Simulation summary

| Crystal | Space group | Theory | Remark | Result | experiment |
|---|---|---|---|---|---|
| ordered Ga₀.₂₅Al₀.₇₅N | I4̄2m, tetragonal | PBEsol | doubtful | m_h* (harmonic average over directions) 0.609 mₑ | - |
| 3C-SiC | F-43m | PBEsol | - | m_h* (harmonic average over directions) 0.490 mₑ; Voigt–Reuss–Hill shear modulus 187.9 GPa; Young's modulus (Voigt–Reuss–Hill average) 439.1 GPa; C11 389.6 GPa; C12 136.7 GPa | hole mass 0.45 m_e (3C), shear modulus 168.3 GPa (β, cubic), Young's modulus 450 GPa (polycrystal, CVD, average of commercial grades), C11 390 GPa (cubic), C12 142 GPa (β, single crystal, 298 K) |